Computed values

formula & space group & system & functional & result \\
\hline
Zn$_2$CaBaGe$_2$ & P$\bar{3}$m1 & neutral Ca-on-Ba antisite, 24-atom cell, from the pure elements & GGA-PBEsol & energy of formation 0.16 eV \\
Rb$_2$Cs$_3$I$_5$ & C2/m & (100) surface, 22.9 Å film & HSE & E$_{vac}$ − E$_{VBM}$ 5.48 eV \\